First-principles data

Cl-covered Si(001)-2×1, strained by −3.0% in its plane, reaction H2(g) + Cl* → H* + HCl(g) (exchange with a surface group; the two bonds swap partners) at a surface Si atom, 2.22 nm² cell by transition-state theory on rev-vdW-DF2//r2SCAN+rVV10 (remark: not checked against measurements) -> log10(rate/s⁻¹) per free site from the gas at 1 Torr, 400 °C -11.0, log10(rate/s⁻¹) per free site from the gas at 1 Torr, 600 °C -7.5, log10(rate/s⁻¹) per free site from the gas at 1 Torr, 800 °C -5.3, log10(rate/s⁻¹) per free site from the gas at 1 Torr, 1000 °C -3.8
SiO2(0001) (α-quartz) with a surface hydroxyl density of 9.7 nm⁻² in the form of geminal silanols, etch step (*O)2Si(OH)2 + HF(g) → (*O)SiF(OH)2 + *OH (HF breaking the Si-O back bond, with a neighbouring group of the surface as the proton's relay), surface area of 1.44 nm² per cell by transition-state theory on rev-vdW-DF2//r2SCAN+rVV10 (remark: r2SCAN+rVV10 missed its lab check on barriers; a higher saddle may lie on the way) -> log10(rate/s⁻¹) per free site, from the gas at 1 Torr and 25 °C -18.5, log10(rate/s⁻¹) per free site, from the gas at 1 Torr and 250 °C -9.8, log10(rate/s⁻¹) per free site, from the gas at 1 Torr and 600 °C -5.1, log10 of the rate coefficient in s⁻¹ for crossing the activation barrier from the adsorbed state, 25 °C -17.0, log10 of the rate coefficient in s⁻¹ for crossing the activation barrier from the adsorbed state, 250 °C -4.6, log10 of the rate coefficient in s⁻¹ for crossing the activation barrier from the adsorbed state, 600 °C 2.1